Simulation summary

compound & symmetry & case & method & remark & result \\
\hline
(101) face of α-cristobalite SiO$_{2}$ carrying 4.9 OCH$_{3}$ per nm² & - & etch step (*O)3Si(OCH3) + H2O(g) → (*O)2Si(OCH3)(OH) + *OH (H2O breaking the Si-O back bond), 1.63 nm² cell & transition-state theory on rev-vdW-DF2//r2SCAN+rVV10 & r2SCAN+rVV10 missed its lab check on barriers & log10(r/s⁻¹) for barrier crossing per vacant site from the gas at 1 Torr and 25 °C -18.1; log10(r/s⁻¹) for barrier crossing per vacant site from the gas at 1 Torr and 250 °C -9.6; log10(r/s⁻¹) for barrier crossing per vacant site from the gas at 1 Torr and 600 °C -4.9; log10(k/s⁻¹) for barrier crossing from the adsorbed state at 25 °C -13.5; log10(k/s⁻¹) for barrier crossing from the adsorbed state at 250 °C -2.7; log10(k/s⁻¹) for barrier crossing from the adsorbed state at 600 °C 3.0 \\
ScAl & Pm$\bar{3}$m, No. 221 & bound S–vacancy pair, with the vacancy on the Al site,, S next to 1 Al and 4 Sc & DFT (r2SCAN) & not checked against measurements & vacancy trapping energy of interstitial sulfur neglecting zero-point energy (positive when trapping is favorable) 1.47 eV; E$_{bind}$(S_i–vacancy) incl. ZPE (attraction positive) 1.48 eV \\
the aqueous equilibrium [Pb(C2HO4)(H2O)2]⁺ + H2O ⇌ [Pb(C2O4)(H2O)3] + H⁺ & - & ligand, in any protonation state: oxalate & PBE0-D3(BJ)/SMD//B3LYP-D4 with 12 explicit outer waters & the same calculation in ωB97M-V/SMD missed its lab check; the method's mean absolute error on like measurements is 2.2 log units & acid ionization constant (pK_a) at 25 °C -1.3 \\
8-cation-layer free-standing (100) slab of NaCl-type AlN (Fm-3m) & - & 2×2 cell, with 3 H2O taken up on each face per 32 Å² cell & r2SCAN+rVV10 & not checked against measurements; it may have no barrier to the lower form; only metastable & effective coordination number (ECN) in cation layer 1 from the surface, top and bottom averaged 5.1; effective coordination number (ECN) in cation layer 2 from the surface, top and bottom averaged 6.0; effective coordination number (ECN) in cation layer 3 from the surface, top and bottom averaged 6.0; effective coordination number (ECN) in cation layer 4 from the surface, top and bottom averaged 6.0 \\
reaction MoHCp2Cl* → MoCp2Cl* + H* on Mo(110) & - & - & harmonic transition-state theory on optB88-vdW//rev-vdW-DF2 & the same calculation in rev-vdW-DF2 missed its lab check on barriers; an adsorbate's ring lies on the surface, and has nearly left its metal & log10 of the forward rate constant in s⁻¹ at 200 °C 11.2; log10 of the forward rate constant in s⁻¹ at 300 °C 11.5; log10 of the forward rate constant in s⁻¹ at 400 °C 11.8; log10 of the reverse reaction rate per site in s⁻¹ at unit coverages and 300 °C 11.7 \\
hydroxylated α-Al2O3(0001), with 15.3 bridging OH per nm² & - & Hf atom (in a molecule with no bond to the surface; bonded to 4 N) of intact adsorbed Hf(NEtMe)4, coverage 0.73 per nm² & r2SCAN+rVV10 & - & shortest Hf–N bond length 2.02 Å; maximum Hf–N bond length 2.09 Å; z − z(top heavy atom of the adsorbate-free surface) 3.8 Å \\
bare Ge(100), with buckled dimers (p(2×2)) & - & O atom (in MoO2; bonded to Mo) of the adsorbed product of the step MoO2Cl* → MoO2* + Cl* (earlier: MoO2Cl2 dissociates at its bond to Cl), coverage 0.78 per nm² & PBEsol ΔSCF on r2SCAN+rVV10 geometries & its lab check passed, but had no case like this; the product may have lower forms; less sure, as electrons probably drifted into a level that the hole pulls down & O 1s BE (vs. E$_{vac}$ of the adsorbate-free surface, one-point calibration to experiment) 534.97 eV \\
TiN(111) slab capped by a complete layer of NH in place of the next N plane & - & surface N atom (bonded to 3 Ti, and to Si of the adsorbate; level with the adsorbate-free surface's top heavy atom) beside the adsorbed product of the step N-H* + SiH3(NiPr2) → N-SiH3* + HNiPr2, coverage 1.08 per nm² & r2SCAN+rVV10 & an idealized termination; the product may have lower forms & shortest N–Ti bond length 2.05 Å; maximum N–Ti bond length 2.06 Å; N–Si(ads) bond length 1.70 Å \\
amorphous indium zinc oxide with an atomic In:Zn ratio of 1:2 & - & In atom (neighbours O at 2.08, 2.12, 2.14 and 2.18 Å; H at 1.87 Å; nearest metal In at 3.10 Å; 1.87 Å from the defect) at an O vacancy holding two H (charge +2; as one H on metal and a hydroxyl; the missing O was bonded to 2 In and 2 Zn; nearest metals In at 2.1 Å, Zn at 2.1 Å, Zn at 2.4 Å, In at 2.8 Å and Zn at 3.0 Å) & HSE06 ΔSCF on r2SCAN geometries & not checked against measurements; a learned potential made the glass; without the cell's charged background, about 0.2 eV higher per unit of positive charge & indium 3d core-level binding energy minus its mean value in the film without defects 0.03 eV \\
amorphous indium zinc oxide with an atomic In:Zn ratio of 2:1 & - & O atom (bonded to 4 In; 3.23 Å from the defect) at interstitial H (charge -1; as a hydroxyl; nearest metals Zn at 2.4 Å, In at 2.6 Å, In at 2.7 Å, Zn at 2.8 Å and In at 2.9 Å) & HSE06 on r2SCAN geometries & such values missed their lab check; a learned potential made the glass; it may ionize in a larger cell; metals trap two of the electrons, and in HSE06 such forms are almost never as stable as charge +1; includes a lasting rearrangement of the glass & NQCC C_Q for ¹⁷O -2.76 MHz \\
atomic H adsorbed on Al/Sc-terminated Al3Sc(111) precovered with 2.5 acac per nm² & - & 2.03 nm² cell, acac: acetylacetonate & r2SCAN+rVV10//rev-vdW-DF2 & the same calculation in rev-vdW-DF2 missed its lab check on clean surfaces; the clean surface's cell may differ in width & change in adsorption energy relative to the clean surface (positive = weaker binding) 0.14 eV \\
Si & Fd$\bar{3}$m, No. 227 & N_Si at the ISF on the (111) plane, charge 0, with its carrier, as in a heavily doped crystal & DFT (r2SCAN) & - & magnetic moment of N at the site nearest the fault plane 0.05 μB; μ(N) far from the fault 0.06 μB \\
3C-SiC & F$\bar{4}$3m, No. 216 & chlorine substitutional on carbon ($\mathrm{Cl_{C}}$), charge +2, 1 unpaired electron & hybrid DFT (HSE06) & from a small supercell, whose images affect the defect strongly & isotropic on-site force constant of Cl 10.4 eV/Å² \\
reaction Cu(dmap)2* → Cu(dmap)* + dmap* on Al-terminated θ-CuAl2(001) precovered with 15.9 Al per nm² & - & 1.83 nm² cell, dmap: 1-dimethylamino-2-propoxide & r2SCAN+rVV10//rev-vdW-DF2 & the same calculation in rev-vdW-DF2 missed its lab check on clean surfaces' barriers; the surface itself rearranges; the clean surface was searched harder than the layer; it binds differently on the clean surface; the clean surface's value is doubtful & transition-state energy relative to that on the clean surface, both referenced to the gas phase 0.41 eV \\
HfN & Fm$\bar{3}$m, No. 225 & bound P–vacancy pair, with the vacancy on the N site, & PBEsol on rescaled r2SCAN geometries & not checked against measurements; the small cell strains the interstitial, raising its energy & log10 of the vacancy-to-host-atom ratio at which half of the phosphorus is trapped at 100 °C -79.6; log10 of the vacancy-to-host-atom ratio at which half of the phosphorus is trapped at 400 °C -43.9; log10 of the vacancy-to-host-atom ratio at which half of the phosphorus is trapped at 800 °C -27.3 \\
bilayer of GaSe-type GaInS2 (S-Ga-In-S from the bottom) on GaSe sliding from AbbA BccB to AbbA CaaC stacking & - & sites lettered from the bottom, anions in capitals, strained to a common lattice & DFT (LDA) & not checked against measurements; the LDA lacks long-range dispersion & interlayer binding energy (in AbbA BccB stacking) 9.06 meV/Å² \\
Mo(PF$_{3}$)$_{6}$ on Si-terminated tetragonal MoSi$_{2}$(112) with 19.4 preadsorbed Mo atoms per nm² & - & 1.65 nm² cell & r2SCAN+rVV10//rev-vdW-DF2 & the same calculation in rev-vdW-DF2 missed its lab check on clean surfaces & adsorption energy (negative values indicate binding) -1.20 eV \\
baddeleyite (ZrO$_{2}$) & - & aluminum–fluorine complex ($\mathrm{Al_{Zr}}$–$\mathrm{F_{O}}$), charge +1, spin 1/2, on the O site with 3 Zr at a mean 2.09 Å, about C1 symmetry, nucleus: O with 3 Zr at 2.13 to 2.24 Å and 1 O at 2.38 Å, with the most spin & hybrid DFT (HSE06) & a lower, rearranged state exists & ¹⁷O A$_{iso}$ -56.3 MHz; ¹⁷O anisotropic HFCC A$_{aniso}$ (A∥ = A$_{iso}$ + 2A_aniso) -111 MHz; ¹⁷O NQCC -11.8 MHz; quadrupole asymmetry parameter 0.01; site spin magnetisation (Voronoi-cell integration) 0.717 electrons; s-projected spin magnetization within the atom's PAW sphere 0.012 electrons \\
HfO$_{2}$ in the antipolar Pbca structure, dual-substituted on the cation sublattice with 3.12% Si and 3.12% Ce & - & stress-free, one quasi-random Hf30SiCeO64 cell & DFT (LDA) & not checked against measurements & shortest pseudocubic lattice parameter 4.954 Å; intermediate pseudo-cubic cell parameter 5.012 Å; longest pseudocubic axis 5.170 Å \\
Sc adatom on a free-standing 1H-WS$_{2}$ monolayer with a nearest-neighbour S divacancy in the top layer & - & - & rev-vdW-DF2 on r2SCAN+rVV10 geometries & the same calculation in r2SCAN+rVV10 missed its lab check & −ΔE$_{ads}$ at the most stable site, relative to the free atom 4.84 eV; relative energy of the permeation transition state (reference: isolated atom) 0.22 eV; ΔE at the most stable site, relative to an adatom on the defect-free sheet -3.03 eV; ΔE$_{TS}$ for passing through the sheet (ref. adatom on pristine sheet) 2.03 eV \\
antiparallel bilayer in AbC AcB stacking made of CdI$_{2}$-type ZnBr$_{2}$ lying on ZrS$_{2}$ & - & sites lettered from the bottom, anions in capitals, strained to a common lattice & r2SCAN+rVV10 & not checked against measurements & calculated bandgap 1.59 eV \\
Sb at the Σ13 (320)[001] symmetric tilt grain boundary in fcc Cu & - & one solute atom per 0.69 nm² & DFT (PBEsol) & only its sign in r2SCAN was checked against measurements & ΔW$_{sep}$ per solute atom (Rice-Wang), solute at the most stable site of either fracture surface, negative for embrittlement -1.16 eV \\
P21/c monoclinic phase of ZrO$_{2}$ with Sn dopants occupying 6.25% of cation sites & - & clamped to the polar phase's (111) plane at +2% biaxial strain, in its own lowest orientation, one quasi-random Zr30Sn2O64 cell & r2SCAN+rVV10 & - & volume per cation 33.93 Å3; (σ$_{xx}$ + σ$_{yy}$)/2 with z along the plane normal, tensile positive -1.7 GPa \\
GaAs & - & tellurium–vacancy complex ($\mathrm{Te_{As}}$–$\mathrm{V_{Ga}}$), charge 0, spin 1, about C3v symmetry, nucleus: As with 3 Ga at 2.44 to 2.46 Å, with the most spin, mean of 3 alike & PBEsol on HSE06 geometries & the ground state is unsure; probably depends on the cell's size & site spin magnetisation (Voronoi-cell integration) 0.247 electrons \\